Simulation summary

We ran HSE06 on Ta3W2CN4 (P3m1) and found that its formation energy is -0.77 eV per atom.
We ran LAK on TaPd2Cu (P4/mmm) (remark: doubtful: it includes the strain energy of another functional's geometry) and found that its formation energy is -0.15 eV per atom.
We ran LDA on Si8Ge3C3Sn2 (Pm) (at 4.5 gigapascals) and found that its density of states within about 0.4 eV of the Fermi level is 0.122 states/eV per atom.
We ran PBEsol on Zn3Se2Te (I-4m2) (remark: without LO-TO splitting) and found that its highest zone-center phonon frequency is 218 cm⁻¹.
We ran PBEsol on Pb3HgSSe3 (Pm) (remark: without LO-TO splitting) and found that its highest zone-center phonon frequency is 230 cm⁻¹.
We ran HSE06 on MgAgAlTe3 (Cm) and found that its mean distance from the Al site to its 4 nearest neighbours is 2.648 Å.
When ZrCo2Al (P4/mmm) (P4/mmm ordering, 67% unlike pairs) is calculated with MS0, the density of states within about 0.4 eV of the Fermi level is 0.336 states/eV per atom, the spin polarisation near the Fermi level is 57.69 % and the largest spin moment on one atom is 0.928 μB.
We ran r2SCAN on Cs2SI2Br4 (I4/mmm) and found that its mean electron effective mass is 0.33 electron masses.